First-principles data

[optB88-vdW//rev-vdW-DF2] Al(CH3)2 adsorbed on Al/Co-terminated CoAl(110) precovered with 6.6 Cl per nm², 0.91 nm² cell (remark: the same calculation in rev-vdW-DF2 missed its lab check on clean surfaces): formation energy relative to Al(s), CH4(g) and H2(g) = -0.26 eV
[DD-PBE0 on HSE06 geometries] diamond cubic silicon, Sn at a substitutional site next to Se at a substitutional site, charge +1, spin 1/2, about C3v symmetry, nucleus: Si with 4 Si at 2.35 to 2.36 Å, 3.87 Å from the atom with the most spin, mean of 3 alike (remark: probably depends on the cell's size; the isotropic part lacks core polarization): ²⁹Si isotropic hf coupling (Axx + Ayy + Azz)/3 = -6.99 MHz, ²⁹Si anisotropic HFCC A_aniso (A∥ = A_iso + 2A_aniso) = -0.57 MHz
[transition-state theory on RPBE//r2SCAN+rVV10] α-cristobalite SiO2(101) surface with 4.9 NH2 groups per nm², etch step (*O)3SiF + HCl(g) → (*O)2SiClF + *OH (HCl breaking the Si-O back bond), 1.63 nm² surface cell (remark: r2SCAN+rVV10 missed its lab check on barriers; a proton is already shared or passed in the adsorbed state; the surface is metastable, as it has a lower form): log₁₀[k(25 °C)/s⁻¹] for reaction from the adsorbed complex = -17.8, log₁₀[k(250 °C)/s⁻¹] for reaction from the adsorbed complex = -4.7
[G0W0@ωB97X-D3(BJ)//ωB97X-D3(BJ)] gaseous ZrClI, name: chloroiodozirconium (remark: not checked against measurements): electron binding energy of occupied level 1, numbered downward from the highest with degenerate levels taken together = 7.6 eV, electron binding energy of occupied level 2, numbered downward from the highest with degenerate levels taken together = 8.0 eV, electron binding energy of occupied level 3, numbered downward from the highest with degenerate levels taken together = 10.1 eV, electron binding energy of occupied level 4, numbered downward from the highest with degenerate levels taken together = 10.8 eV, electron binding energy of occupied level 5, numbered downward from the highest with degenerate levels taken together = 12.0 eV, electron binding energy of occupied level 6, numbered downward from the highest with degenerate levels taken together = 12.9 eV
[r2SCAN+rVV10//rev-vdW-DF2] CH3CH(CH2)CH3(ads) → CH3C(CH2)CH3(ads) + H(ads) on Al-terminated Ni2Al3(10-11) (remark: the same calculation in rev-vdW-DF2 missed its lab check; the barrier may be too low, as DFT didn't follow the whole path): reaction barrier measured from the adsorbed reactant = 0.95 eV
[r2SCAN+rVV10] one Re atom on free-standing monolayer 1T-PtSe2 with one Pt vacancy, where it lands from above, in a periodic sheet of 47 atoms: HOMO energy relative to the vacuum level on the atom's side = -4.87 eV, lowest unoccupied eigenvalue aligned to the electrostatic vacuum potential on the atom's side = -4.51 eV
[DFT (r2SCAN)] amorphous In-Ga-O with In:Ga = 2:1, Ga atom (bonded to 4 O; 3.12 Å from the defect) at an O vacancy holding one H (charge -1; as H on metal; the missing O was bonded to 2 In and 1 Ga; nearest metals Ga at 1.6 Å, In at 1.9 Å, In at 2.4 Å, In at 3.1 Å and Ga at 3.1 Å) (remark: not checked against measurements; a learned potential made the glass; metals trap two of the electrons, and in HSE06 such forms are almost never as stable as charge +1; without the cell's charged background, about 0.2 eV higher per unit of positive charge; with the core hole its sign may differ): Ga 1s XPS binding energy shift (initial-state approximation) referenced to the mean of all Ga sites in the defect-free film = 0.34 eV, Ga 1s binding energy shift without final-state effects, relative to the same atom in the absence of the defect = -0.05 eV
[harmonic transition-state theory on optB88-vdW//rev-vdW-DF2] reaction Ti(N(CH3)2)2Cl2* + H* → Ti(N(CH3)2)2Cl* + HCl* on Si/Ti-terminated C54-TiSi2(131) (axes a < b < c) (remark: the same calculation in rev-vdW-DF2 missed its lab check on barriers; a reactant or product has no intact minimum): 200 °C forward rate constant per site at unit coverages, log10(k/s⁻¹) = -1.5, 300 °C forward rate constant per site at unit coverages, log10(k/s⁻¹) = 1.4, 400 °C forward rate constant per site at unit coverages, log10(k/s⁻¹) = 3.4